| Formula | Space group | System | Theory | Remark | Result |
|---|---|---|---|---|---|
| CoGaS | Pmn21, No. 31 | in the unit cell of IrGaS | DFT-PBEsol | - | lowest Γ-point phonon frequency excluding acoustic modes (imaginary reported as negative) 65.51 cm⁻¹ |
| Au3TaTe4 | P-43m, No. 215 | - | DFT-PBEsol | - | birefringence (n_e − n_o) 0.000 |
| BeMg3O4 | I-42m, No. 121 | - | DFT-r2SCAN | without LO-TO splitting | highest Γ-point phonon frequency 649 cm⁻¹ |
| Al2C3 | C2/m | - | rSCAN | - | DOS within ~0.2 eV of E_F 0.204 states/eV per atom |
| PtCo3Al4 | P4/mmm, No. 123 | - | DFT-r2SCAN | - | ΔE_f -0.6 eV per atom |
| GeSb2Te4 (GST124) | R3m, No. 160 | - | r2SCAN+rVV10 | - | lowest Γ-point phonon frequency excluding acoustic modes (imaginary reported as negative) 35.06 cm⁻¹ |
| Al2ZnGeO6 | R3, No. 146 | - | rigid-ion Morse (force field) | - | lowest Γ-point phonon frequency excluding acoustic modes (imaginary reported as negative) 187.4 cm⁻¹ |
| RuCo8 | I4/mmm, No. 139 | - | DFT-PBEsol | - | C44 166.6 GPa; largest on-site spin moment 1.601 Bohr magnetons; polycrystalline Poisson's ratio ν (Hill average) 0.273; isotropic aggregate V_P 6.199 km s⁻¹; aggregate shear-wave velocity V_S 3.463 km s⁻¹; Debye temperature from elastic constants 519.9 K |
| CsRb2InCl4 | P2/m | - | PET-OMat-S (machine-learned potential) | - | volume per atom 38 Å³/atom |
| Li5AgCu4 | Cmmm, No. 65 | -0.75% strain applied along the [100] axis | DFT (LDA) | - | DOS within ~0.2 eV of E_F 0.298 states/eV per atom |
| Al2CS | P-4m2 | - | DFT-PBEsol | - | zero-frequency electronic refractive index (directional average) 2.649 |
| Ag2Ga2S3Se | R3m, No. 160 | - | BEEF-vdW | - | volume per atom 26 Å³/atom |